Within transition-state theory on rev-vdW-DF2//r²SCAN+rVV10 (no better than guessing on published processes), the initial uptake of MoOCl4 with no inhibitor on Si0.5Ge0.5(100), with OH on each dimer's Si and H on its Ge, on alternate sides of the row versus amorphous SiO2 with 4.1 OH per nm² (precursor at 10 Pa) (remark: this method missed its lab check on sticking probabilities; first steps on ideal surfaces, not a film's selectivity; one patch of a glass that a learned potential made; the slab has a lower form; this approach missed its lab check on selectivity) is found to have a log₁₀ of the hydroxylated SiGe-to-SiO$_{2}$ uptake rate ratio at 250 °C of 2.3, a log₁₀ of the hydroxylated SiGe-to-SiO$_{2}$ uptake rate ratio at 400 °C of 2.8 and a log₁₀ of the hydroxylated SiGe-to-SiO$_{2}$ uptake rate ratio at 550 °C of 2.9.